We ran r2SCAN + spin-orbit coupling on Sc2CrRh9 in P4/mmm and found that its orbital moment per Cr atom (M ∥ c) is 0.009 μ_B and its orbital moment μ_L of Cr for spins parallel to the a axis is 0.008 μ_B.

When Ca2CuGaIr in #44 is calculated with DFT (r2SCAN), the magnitude of the Ir quadrupole coupling constant is 452 MHz and the highest Ir NQR frequency is 246 MHz.

When the point defect Sb(Sn) in KO5PSn in #33 (4a site at x = 0.25, y = 0.75, z = 0.8, growth conditions giving the lowest defect formation energy) is calculated with r2SCAN with HSE06 band edges, the E_form (E_F at midgap) is -0.29 eV.

When the 193Ir Mössbauer spectrum of Ir2La7Te2 in #44 is calculated with DFT (r2SCAN), the electric quadrupole splitting at the iridium nucleus is 4.03 mm/s, the V_zz at the Ir nucleus is 24.8 ×10²¹ V/m² and the EFG asymmetry parameter η at the Ir site is 0.57.

When BHfIrRu2 in #123 is calculated with DFT (r2SCAN), the V_zz at the Hf nucleus is 0.55 ×10²¹ V/m², the magnitude of the Hf quadrupole coupling constant is 45.0 MHz, the highest Hf NQR frequency is 9.64 MHz and the V_zz at the Ru nucleus is 4.72 ×10²¹ V/m².

We ran HSE06 + spin-orbit coupling on holes in 4H-SZn and found that its (PF/τ)_max (300 K, abs(S) ≥ 100 μV/K) is 10 ×10¹⁰ W/(m K² s).

When BiF6Mg in #148 is calculated with DFT (r2SCAN), the atomic volume is 14.2 Å3/atom.

We ran DFT (r2SCAN) on Ca2Ir2Ni in #71 and found that its visible light transmittance of a 10 nm film is 30 %.

When the point defect Ni(Hf) in HfO2 in #29 (under the most favorable growth conditions for the defect) is calculated with r2SCAN with HSE06 band edges (remark: further charges may be stable), the E_form (E_F at midgap) is 0.02 eV.

When holes in K4O4Pb in #2 is calculated with r2SCAN + spin-orbit coupling (remark: The holes are so heavy that they may hop rather than move in bands, which the calculation assumes), the maximum S²σ/τ at 300 K is 4.7 ×10¹⁰ W/(m K² s), the maximum S²σ/τ at 600 K is 4.6 ×10¹⁰ W/(m K² s) and the maximum S²σ/τ at 900 K is 4.3 ×10¹⁰ W/(m K² s).

We ran hybrid DFT (HSE06) on RaAgF6 in R-3m and found that its calculated energy gap is 0.79 eV.

We ran HSE06 + spin-orbit coupling on electrons in O8Rb3Ta in #121 and found that its Seebeck coefficient (1e+18 cm⁻³ doping, 600 K) is -716 μV K⁻¹, its Seebeck coefficient (1e+19 cm⁻³ doping, 600 K) is -518 μV K⁻¹, its Seebeck coefficient (1e+20 cm⁻³ doping, 600 K) is -324 μV K⁻¹ and its Seebeck coefficient (1e+21 cm⁻³ doping, 600 K) is -154 μV K⁻¹.